compound & system & functional & remark & result \\
\hline
F on N's site with added H near the interface of Al2O3 on GaN(0001) & 0.4 Å into the GaN from its (0001) gallium-face interface with Al$_{2}$O$_{3}$ (interface 1) & TASK & one site in one model; a metastable level in HSE06; the same calculation in HSE06 missed its lab check & energy of the +3/+2 transition level relative to the valence-band edge of GaN 2.10 eV; energy of the +2/+1 transition level relative to the valence-band edge of GaN 0.33 eV \\
amorphous Y$_{2}$O$_{3}$ network & one Ar atom & transition-state theory on PBE0-D3(BJ) on r²SCAN+rVV10 geometries & not checked against measurements; a learned potential made the glass; uncertain by an order of magnitude or more; a real film may be far more permeable; in some cells a lower path may be missing, or the gas only turns or shifts at the saddle, or the barrier is only a lower bound for its path, or one of the path's saddles is unconfirmed, so the barrier may be too low, or what the saddle joins is unconfirmed, or the top is approximate, as no saddle converged & log10 permeability in mol/(m s Pa) at 25 °C (dilute-gas limit, median of 5 cells) -78.9; log10 permeability in mol/(m s Pa) at 200 °C (dilute-gas limit, median of 5 cells) -55.0; log10 permeability in mol/(m s Pa) at 400 °C (dilute-gas limit, median of 5 cells) -42.9 \\
Ru(0001)-(2×2) with 0.25 ML of O in hcp sites & C atom (bonded to 3 C and Hf; one of 2 alike) of intact adsorbed Hf(MeCp)2Me(OMe), coverage 0.57 × 10¹⁴ cm⁻² & PBEsol ΔSCF on r²SCAN+rVV10 geometries & its lab check passed, but had no case like this; at best metastable, as a reacted form is lower & C 1s core-level binding energy (CLBE, Fermi-level reference, aligned to one measured peak) 284.72 eV \\
α-cristobalite SiO$_{2}$(101) surface with 4.9 single silanol groups per nm² & C atom (in C6H18SbSi2Zn; bonded to 3 H and Si; one of 6 alike) of the adsorbed product of the step O-ZnCl* + Sb(SiMe3)3 → O-Zn(Sb(SiMe3)2)* + SiMe3Cl (earlier: ZnCl2 binds at O-H and loses Cl as HCl), coverage 0.61 × 10¹⁴ cm⁻² & r²SCAN ΔSCF on r²SCAN+rVV10 geometries & not checked against measurements; the product may have lower forms; less sure, as electrons probably drifted into a level that the hole pulls down & core-level C 1s binding-energy shift (relative to C bonded to 3 H and Si in gaseous Sb(SiMe3)3) 0.09 eV; final-state (screening) part of the C 1s shift (relative to C bonded to 3 H and Si in gaseous Sb(SiMe3)3) -0.44 eV \\